## Ga7P3As2Sb2 (R3m)
PET-OMat-S (machine-learned potential) results
elastic stiffness coefficient c44: 32.06 GPa
Hill-averaged Poisson ratio: 0.244
Vickers hardness predicted by an empirical model: 5.421 GPa
polycrystalline longitudinal sound velocity: 4.708 km s⁻¹
polycrystalline transverse sound velocity: 2.741 km s⁻¹
θ_D from elastic constants: 313.1 K

## rhombohedral Sc2Zn3Ge (R-3m, #166)
MACE-MPA-0 (machine-learned potential) results
elastic stiffness coefficient c44: 55.94 GPa
Hill-averaged Poisson ratio: 0.261
polycrystalline longitudinal sound velocity: 5.170 km s⁻¹
polycrystalline transverse sound velocity: 2.939 km s⁻¹
θ_D from elastic constants: 379.3 K

## tetragonal LaBiO2Te (I4mm, #107)
MACE-MPA-0+D3(BJ) (machine-learned potential) results
elastic stiffness coefficient c44: 17.69 GPa
Hill-averaged Poisson ratio: 0.324
polycrystalline longitudinal sound velocity: 3.856 km s⁻¹
polycrystalline transverse sound velocity: 1.970 km s⁻¹
θ_D from elastic constants: 238.5 K

## rhombohedral SrCaCuGa (R3m, #160)
SevenNet-l3i5 (machine-learned potential) results
elastic stiffness coefficient c44: 6.19 GPa
Hill-averaged Poisson ratio: 0.331
polycrystalline longitudinal sound velocity: 3.405 km s⁻¹
polycrystalline transverse sound velocity: 1.713 km s⁻¹
θ_D from elastic constants: 179.7 K

## tetragonal Ca2Ag2SeTeF2 (P4mm, #99)
PET-MAD-S 1.6 (machine-learned potential) results
elastic stiffness coefficient c44: 27.72 GPa
Hill-averaged Poisson ratio: 0.309
polycrystalline longitudinal sound velocity: 4.102 km s⁻¹
polycrystalline transverse sound velocity: 2.155 km s⁻¹
θ_D from elastic constants: 265.6 K

## NaLi2LaP2 (P-3m1)
PET-OMat-S+D3(BJ) (machine-learned potential) results
elastic stiffness coefficient c44: 52.64 GPa
Hill-averaged Poisson ratio: 0.174
polycrystalline longitudinal sound velocity: 5.785 km s⁻¹
polycrystalline transverse sound velocity: 3.636 km s⁻¹
θ_D from elastic constants: 453.7 K

## tetragonal W3B2 (P4/mbm, #127)
PET-OMat-S (machine-learned potential) results
elastic stiffness coefficient c44: 198.3 GPa
Hill-averaged Poisson ratio: 0.282
polycrystalline longitudinal sound velocity: 5.740 km s⁻¹
polycrystalline transverse sound velocity: 3.163 km s⁻¹
θ_D from elastic constants: 463.0 K

## IrPd3Cu4 (P4/mmm)
MACE-MPA-0 (machine-learned potential) results
elastic stiffness coefficient c44: 100.7 GPa
Hill-averaged Poisson ratio: 0.374
polycrystalline longitudinal sound velocity: 4.184 km s⁻¹
polycrystalline transverse sound velocity: 1.875 km s⁻¹
θ_D from elastic constants: 263.5 K

## trigonal Ga8P4As3Sb (P3m1, #156)
GFN1-xTB (tight binding) results
elastic stiffness coefficient c44: 25.27 GPa
Hill-averaged Poisson ratio: 0.314
Vickers hardness predicted by an empirical model: 4.020 GPa
polycrystalline longitudinal sound velocity: 4.679 km s⁻¹
polycrystalline transverse sound velocity: 2.436 km s⁻¹
θ_D from elastic constants: 282.2 K

## cubic FeNi7 (Fm-3m, #225)
DFT-PBEsol results
elastic stiffness coefficient c44: 153.2 GPa
maximum site-projected spin moment: 2.808 μ_B
Hill-averaged Poisson ratio: 0.293
polycrystalline longitudinal sound velocity: 6.380 km s⁻¹
polycrystalline transverse sound velocity: 3.452 km s⁻¹
θ_D from elastic constants: 524.0 K

## tetragonal AuSbAs2 (I-42d, #122)
MACE-MPA-0 (machine-learned potential) results
elastic stiffness coefficient c44: 10.50 GPa
Hill-averaged Poisson ratio: 0.424
polycrystalline longitudinal sound velocity: 3.102 km s⁻¹
polycrystalline transverse sound velocity: 1.127 km s⁻¹
θ_D from elastic constants: 125.8 K

## tetragonal Zr4PtCu (I422, #97)
EAM (force field) results
elastic stiffness coefficient c44: 42.76 GPa
Hill-averaged Poisson ratio: 0.417
polycrystalline longitudinal sound velocity: 4.091 km s⁻¹
polycrystalline transverse sound velocity: 1.541 km s⁻¹
θ_D from elastic constants: 193.1 K

## tetragonal Rh2CuAl3 (P4/mmm, #123)
PET-OMAD-S (machine-learned potential) results
elastic stiffness coefficient c44: 107.2 GPa
Hill-averaged Poisson ratio: 0.302
polycrystalline longitudinal sound velocity: 5.945 km s⁻¹
polycrystalline transverse sound velocity: 3.165 km s⁻¹
θ_D from elastic constants: 447.4 K

## trigonal Cd4Hg2SSe5 (P3m1, #156)
PET-OMat-S (machine-learned potential) results
elastic stiffness coefficient c44: 13.55 GPa
Hill-averaged Poisson ratio: 0.348
polycrystalline longitudinal sound velocity: 3.301 km s⁻¹
polycrystalline transverse sound velocity: 1.593 km s⁻¹
θ_D from elastic constants: 172.4 K

## tetragonal Ir5Rh3 (P4/mmm, #123)
SevenNet-l3i5 (machine-learned potential) results
elastic stiffness coefficient c44: 142.8 GPa
Hill-averaged Poisson ratio: 0.342
polycrystalline longitudinal sound velocity: 4.907 km s⁻¹
polycrystalline transverse sound velocity: 2.405 km s⁻¹
θ_D from elastic constants: 329.9 K

## NaLiO2 (P63/mmc)
SevenNet-0 (machine-learned potential) results
elastic stiffness coefficient c44: 19.67 GPa
Hill-averaged Poisson ratio: 0.276
polycrystalline longitudinal sound velocity: 5.698 km s⁻¹
polycrystalline transverse sound velocity: 3.170 km s⁻¹
θ_D from elastic constants: 476.4 K

## tetragonal CaBeSi2As4 (I-4, #82)
PET-MAD-S 1.6 (machine-learned potential) results
elastic stiffness coefficient c44: 24.73 GPa
Hill-averaged Poisson ratio: 0.390
polycrystalline longitudinal sound velocity: 4.579 km s⁻¹
polycrystalline transverse sound velocity: 1.946 km s⁻¹
θ_D from elastic constants: 230.8 K

## trigonal InGa5As6 (P3m1, #156)
GFN1-xTB (tight binding) results
elastic stiffness coefficient c44: 20.85 GPa
Hill-averaged Poisson ratio: 0.299
Vickers hardness predicted by an empirical model: 4.125 GPa
polycrystalline longitudinal sound velocity: 4.268 km s⁻¹
polycrystalline transverse sound velocity: 2.287 km s⁻¹
θ_D from elastic constants: 262.9 K

## trigonal BaRh2O6 (P-31m, #162)
MACE-MPA-0 (machine-learned potential) results
elastic stiffness coefficient c44: 22.28 GPa
Hill-averaged Poisson ratio: 0.341
polycrystalline longitudinal sound velocity: 4.795 km s⁻¹
polycrystalline transverse sound velocity: 2.357 km s⁻¹
θ_D from elastic constants: 315.6 K

## tetragonal Fe6SnSi (P4/mmm, #123)
PET-OMat-S (machine-learned potential) results
elastic stiffness coefficient c44: 120.9 GPa
Hill-averaged Poisson ratio: 0.320
polycrystalline longitudinal sound velocity: 5.271 km s⁻¹
polycrystalline transverse sound velocity: 2.711 km s⁻¹
θ_D from elastic constants: 392.8 K

## rhombohedral Pb2AsI (R3m, #160)
MACE-MPA-0 (machine-learned potential) results
elastic stiffness coefficient c44: 9.61 GPa
Hill-averaged Poisson ratio: 0.335
polycrystalline longitudinal sound velocity: 2.394 km s⁻¹
polycrystalline transverse sound velocity: 1.193 km s⁻¹
θ_D from elastic constants: 122.1 K

## tetragonal InNiSn (P4/nmm, #129)
MACE-MPA-0 (machine-learned potential) results
elastic stiffness coefficient c44: 15.58 GPa
Hill-averaged Poisson ratio: 0.346
polycrystalline longitudinal sound velocity: 3.565 km s⁻¹
polycrystalline transverse sound velocity: 1.729 km s⁻¹
θ_D from elastic constants: 212.4 K

## tetragonal ReAlPb (I4mm, #107)
DFT-PBEsol results
elastic stiffness coefficient c44: 114.2 GPa
Hill-averaged Poisson ratio: 0.221
polycrystalline longitudinal sound velocity: 4.468 km s⁻¹
polycrystalline transverse sound velocity: 2.673 km s⁻¹
θ_D from elastic constants: 340.1 K

## tetragonal SnSi5 (I-4m2, #119)
GFN1-xTB (tight binding) results
elastic stiffness coefficient c44: 42.13 GPa
Hill-averaged Poisson ratio: 0.305
Vickers hardness predicted by an empirical model: 5.485 GPa
polycrystalline longitudinal sound velocity: 6.502 km s⁻¹
polycrystalline transverse sound velocity: 3.442 km s⁻¹
θ_D from elastic constants: 400.5 K

## hexagonal Eu2Ag6AlGa3 (P-6m2, #187)
PET-OMat-S (machine-learned potential) results
elastic stiffness coefficient c44: 27.47 GPa
Hill-averaged Poisson ratio: 0.314
polycrystalline longitudinal sound velocity: 3.551 km s⁻¹
polycrystalline transverse sound velocity: 1.849 km s⁻¹
θ_D from elastic constants: 223.7 K

## Cd2Zn2S3Te (P3m1)
DFT-PBEsol results
elastic stiffness coefficient c44: 16.56 GPa
Hill-averaged Poisson ratio: 0.348
polycrystalline longitudinal sound velocity: 4.098 km s⁻¹
polycrystalline transverse sound velocity: 1.979 km s⁻¹
θ_D from elastic constants: 229.9 K

## hexagonal TaAl (P63/mmc, #194)
PET-OMAD-S (machine-learned potential) results
elastic stiffness coefficient c44: 106.9 GPa
Hill-averaged Poisson ratio: 0.276
polycrystalline longitudinal sound velocity: 5.080 km s⁻¹
polycrystalline transverse sound velocity: 2.825 km s⁻¹
θ_D from elastic constants: 366.2 K

## RbCu3SSe (P3m1)
PET-OMAD-S (machine-learned potential) results
elastic stiffness coefficient c44: 13.89 GPa
Hill-averaged Poisson ratio: 0.255
polycrystalline longitudinal sound velocity: 2.698 km s⁻¹
polycrystalline transverse sound velocity: 1.547 km s⁻¹
θ_D from elastic constants: 174.1 K

## tetragonal In2Ga2AlAs5 (I-4m2, #119)
PET-OMat-S (machine-learned potential) results
elastic stiffness coefficient c44: 40.54 GPa
Hill-averaged Poisson ratio: 0.264
Vickers hardness predicted by an empirical model: 4.717 GPa
polycrystalline longitudinal sound velocity: 4.444 km s⁻¹
polycrystalline transverse sound velocity: 2.518 km s⁻¹
θ_D from elastic constants: 281.5 K

## Mg6GaAl (P4/mmm)
PET-MAD-S 1.6 (machine-learned potential) results
elastic stiffness coefficient c44: 32.65 GPa
Hill-averaged Poisson ratio: 0.242
polycrystalline longitudinal sound velocity: 5.689 km s⁻¹
polycrystalline transverse sound velocity: 3.318 km s⁻¹
θ_D from elastic constants: 401.5 K

## tetragonal Sc3Ir2Zn (P4/mmm, #123)
PET-OMAD-S (machine-learned potential) results
elastic stiffness coefficient c44: 82.37 GPa
Hill-averaged Poisson ratio: 0.297
polycrystalline longitudinal sound velocity: 4.571 km s⁻¹
polycrystalline transverse sound velocity: 2.457 km s⁻¹
θ_D from elastic constants: 319.1 K

## Pb5SSe2Te2 (R3m)
MACE-MPA-0 (machine-learned potential) results
elastic stiffness coefficient c44: 31.23 GPa
Hill-averaged Poisson ratio: 0.282
polycrystalline longitudinal sound velocity: 3.014 km s⁻¹
polycrystalline transverse sound velocity: 1.661 km s⁻¹
θ_D from elastic constants: 174.2 K